First-principles data

oxygen adsorbed on +7.5%-strained Cu(111) with a subsurface Ag layer
functional: the mean of r2SCAN and BEEF-vdW
remark: a layer is far from its own lattice
adsorption energy E$_{ads}$ of O at 1/4 monolayer: -2.04 eV
O adsorption energy (θ = 1/4 → 1/2 ML): -1.02 eV
ΔE$_{swap}$ of the top two layers with O adsorbed: 0.64 eV atom⁻¹

Ga substituting for Si in plane 2 (site 1, 4 Si neighbors) at the a-Ti$_{0.50}$Si$_{0.50}$/Si interface, sample 23
functional: a tunnelling model on HSE06 + SOC
decimal logarithm of the specific contact resistivity in ohm cm²: -8.97

Sb in a void on the film side of the a-Zr$_{0.50}$Si$_{0.50}$/Si interface (sample 2, site 2, coordinated by 4 Zr and 5 Si)
functional: r2SCAN (VASP, relaxed, k points: 4, spin orbit: False)
dopant segregation energy referenced to the bulk: -0.44 eV
change in electron barrier height (ΔΦ$_B$,n): 0.003 eV
added volume ΔV from the dopant: 11.9 Å^3

oxidative addition of the H$_3$Si–GeH$_3$ bond to Al(GeH$_3$)
functional: CCSD(T) at the basis limit
insertion TS energy relative to isolated reactants: 33.32 kJ mol⁻¹
reaction energy ΔE: -130.62 kJ mol⁻¹

O adsorbed on monolayer Mo on Au(111)
functional: BEEF-vdW (VASP, free layers: 2, k points: 12, layers: 4)
adsorption energy E$_{ads}$ of O at 1/4 monolayer: -4.58 eV
O adsorption energy (θ = 1/4 → 1/2 ML): -4.46 eV

oxygen adsorbed on +2%-strained Al(111) with a subsurface Ir layer
functional: the mean of r2SCAN and BEEF-vdW
adsorption energy E$_{ads}$ of O at 1/4 monolayer: -4.62 eV
work function change at 1/4 ML: 0.20 eV
ΔE$_{swap}$ of the top two layers with O adsorbed: 2.4 eV atom⁻¹

O2 on Ta(110), with oxygen at 3/4 ML
functional: HSE06 (VASP)
dissociation barrier of O$_2$: 0.10 eV
energy of dissociative adsorption of O$_2$: -7.61 eV
work function of the surface before the arrival of O$_2$: 5.35 eV

Σ17(530) molybdenum grain boundary with carbon segregated to interstitial site 1
functional: LDA (SIESTA, on a learned potential's structure, single-ζ)
RA: 0.733 fΩ m²

oxygen on a monolayer of Co on Cu(111) at -0.4% strain
functional: the mean of r2SCAN and BEEF-vdW
adsorption energy E$_{ads}$ of O at 1/4 monolayer: -2.94 eV
ΔE$_{swap}$ of the top two layers with O adsorbed: 0.57 eV atom⁻¹

C substituting for Si in plane 1 (site 1, 4 Si neighbors) at the a-Ni$_{0.50}$Si$_{0.50}$/Si interface, sample 3
functional: HSE06 + SOC
dopant segregation energy referenced to the bulk: -0.13 eV
change in electron barrier height (ΔΦ$_B$,n): -0.088 eV

In_Ge at the a-Ti$_{0.50}$(Si,Ge)0.50/Si$_{0.5}$Ge$_{0.5}$ contact (plane 4, site 3, 1 Ge + 3 Si neighbours, sample 4)
functional: HSE06 + SOC
dopant segregation energy referenced to the bulk: -0.43 eV
change in electron barrier height (ΔΦ$_B$,n): 0.528 eV

Se for Si in plane 2 (site 2, with 4 Si as neighbours) at a contact of amorphous Ni0.50Si0.50 on Si, sample 4
functional: r2SCAN (VASP, unrelaxed, k points: 4)
dopant segregation energy referenced to the bulk: -1.30 eV
change in electron barrier height (ΔΦ$_B$,n): -0.755 eV

Si migration along O-Si⁴⁺-O at the Si(001)/SiO$_2$ interface under +0.7% strain (model A, around site 8, Si-O-Si angles 134° and 125°)
functional: HSE06 (VASP, on relaxed structures, cutoff ev: 600, fock grid: Normal, force limit: 0.015)
migration barrier height ΔE$_m$: 0.63 eV

chemisorbed O on 1 ML Ir/Cu(111) strained by +6%
functional: BEEF-vdW (VASP, free layers: 2, k points: 12, layers: 4, spin orbit: False)
adsorption energy E$_{ads}$ of O at 1/4 monolayer: -1.94 eV
perpendicular O–substrate stretch at θ = 1/4 ML: 505 1/cm

the reaction of HF with (HO)3Si-OSiH3
functional: CCSD(T) at the basis limit
activation barrier: 0.758 eV
ΔE: -0.162 eV

oxidative addition of the H$_3$Si–SiH$_3$ bond to CCl(NH$_2$)
functional: CCSD(T) (Psi4, jul-cc-pV(D+d)Z)
insertion TS energy relative to isolated reactants: 55.26 kJ mol⁻¹